DFT results

Within r2SCAN+D3(BJ), trigonal Pt<sub>4</sub>S<sub>2</sub>Se<sub>5</sub>Te (space group P3m1) (+0.5% (0001) biaxial strain) (remark: without LO-TO splitting) is found to have a highest Γ-point phonon frequency of 310 1/cm.

Within r²SCAN, tetragonal ZnAuCuSiSe4 (space group I-4, No. 82) (remark: without LO-TO splitting) is found to have a highest Γ-point phonon frequency of 376 1/cm.

Within HSE06, orthorhombic In<sub>4</sub>PNSb<sub>2</sub> (space group Amm2) (remark: without LO-TO splitting) is found to have a highest Γ-point phonon frequency of 427 1/cm.

cubic TiVMoCo (space group F-43m) was studied in SG4 (remark: without LO-TO splitting), where its highest Γ-point phonon frequency equals 271 1/cm.

Within GGA-PBEsol, monoclinic Au<sub>2</sub>Al<sub>2</sub>SSe<sub>3</sub> (space group C2) (remark: without LO-TO splitting) is found to have a highest Γ-point phonon frequency of 379 1/cm.

Within GGA-PBEsol, rhombohedral HgIn<sub>4</sub>As<sub>4</sub>Se (space group R3m) (remark: without LO-TO splitting) is found to have a highest Γ-point phonon frequency of 219 1/cm.

monoclinic ZrTiTe<sub>4</sub> (space group P2/m) (+2.4% equibiaxial strain in (100), other strain components zero) was studied in rVV10 (remark: without LO-TO splitting), where its highest Γ-point phonon frequency equals 216 1/cm.

Within HSE06, orthorhombic ScInAuAl (space group Pmmm) (remark: without LO-TO splitting) is found to have a highest Γ-point phonon frequency of 283 1/cm.

monoclinic MgZn<sub>5</sub>S<sub>2</sub>Se<sub>4</sub> (space group Cm) (-1% axial strain in the [001] direction) was studied in GGA-PBEsol (remark: without LO-TO splitting), where its highest Γ-point phonon frequency equals 350 1/cm.

Within GFN1-xTB (tight binding), B4PAs2Sb (space group Pmm2) (remark: without LO-TO splitting) is found to have a highest Γ-point phonon frequency of 735 1/cm.

monoclinic Mg<sub>2</sub>CaI<sub>6</sub> (space group C2/m) was studied in HSE06+D3 (remark: without LO-TO splitting), where its highest Γ-point phonon frequency equals 246 1/cm.

cubic Ir<sub>2</sub>CuGa (space group Fm-3m) (lattice parameters set to Ir<sub>2</sub>CuAl values) was studied in HSE06 (remark: without LO-TO splitting), where its highest Γ-point phonon frequency equals 239 1/cm.

Within r²SCAN, tetragonal Sc<sub>3</sub>AlN<sub>4</sub> (space group I4/mmm) (remark: without LO-TO splitting) is found to have a highest Γ-point phonon frequency of 613 1/cm.

tetragonal CsKIn<sub>2</sub>Pb<sub>2</sub> (space group P4mm) (sheared by +1.12% between the [100] and [001] axes) was studied in MACE-MPA-0 (machine-learned potential) (remark: without LO-TO splitting), where its highest Γ-point phonon frequency equals 103 1/cm.

tetragonal In2PdAgAu2 (space group P-4m2) was studied in GGA-PBEsol (remark: without LO-TO splitting), where its highest Γ-point phonon frequency equals 168 1/cm.

monoclinic Cu<sub>2</sub>In (space group C2/c) (-1.2% (010) biaxial strain) was studied in GGA-PBEsol (remark: without LO-TO splitting), where its highest Γ-point phonon frequency equals 217 1/cm.